We ran PBE on neutral V_Al (next to 1 As and 3 Sb) in monoclinic Al3AsSb2 in #8 (30 atoms per supercell) and found that its net magnetic moment of the simulation cell (spin only) is 0.969 μB and its maximum local spin moment is 0.131 μB.
When Te_Br in a sheet of Sc2F3Br3 (1 out of 12) is calculated with PBE, the net magnetic moment of the simulation cell (spin only) is 1 μB and the maximum local spin moment is 0.433 μB.
When neutral Cu_i in orthorhombic ordered Sn0.125Si0.875 in #35 (24 atoms per supercell) is calculated with LDA (remark: doubtful), the net magnetic moment of the simulation cell (spin only) is 0.003 μB and the maximum local spin moment is 0.000 μB.
We ran LDA on neutral V_C (site 1 of 2) in monoclinic carbon in #12 (36 atoms per supercell) (remark: doubtful: the moment doesn't fit the electron count, so bands are partly filled on this k-mesh) and found that its net magnetic moment of the simulation cell (spin only) is 0.966 μB and its maximum local spin moment is 0.245 μB.
We ran rev-vdW-DF2 on a neutral Mo vacancy (site 2 of 4) in Mo4SSe7 in P3m1 (36-atom cell) (remark: doubtful: the moment doesn't fit the electron count, so bands are partly filled on this k-mesh) and found that its net magnetic moment of the simulation cell (spin only) is 0.625 μB and its maximum local spin moment is 0.123 μB.
When Si_P in cristobalite-type boron phosphate (1 out of 5) is calculated with PBE, the net magnetic moment of the simulation cell (spin only) is 1 μB and the maximum local spin moment is 0.167 μB.
We ran PBE on N_O in hexagonal lithium iodate (dopant: N, 16.7%) and found that its net magnetic moment of the simulation cell (spin only) is 1 μB and its maximum local spin moment is 0.583 μB.
When neutral V_Se (site 2 of 3) in a sheet of ZrSSe (24 atoms per supercell) is calculated with PW91 (remark: doubtful: the moment doesn't fit the electron count, so bands are partly filled on this k-mesh), the net magnetic moment of the simulation cell (spin only) is 0.542 μB and the maximum local spin moment is 0.109 μB.
When N_O (6-fold site) in hexagonal yttrium oxide in #164 (dopant: N, 5.56%) is calculated with LAK, the net magnetic moment of the simulation cell (spin only) is 1 μB and the maximum local spin moment is 0.578 μB.
We ran HSE06 on neutral Br_i in rocksalt rubidium bromide in #225 (32 atoms per supercell) and found that its net magnetic moment of the simulation cell (spin only) is 1 μB.
We ran LDA on Sb_Te in a sheet of InTeI (dopant: Sb, 25%) (remark: doubtful) and found that its net magnetic moment of the simulation cell (spin only) is 0.117 μB and its maximum local spin moment is 0.034 μB.
We ran r2SCAN on N_O (site 4 of 4) in monoclinic ordered Sn0.25Si0.75O2 in #10 (dopant: N, 6.25%) and found that its net magnetic moment of the simulation cell (spin only) is 1 μB and its maximum local spin moment is 0.592 μB.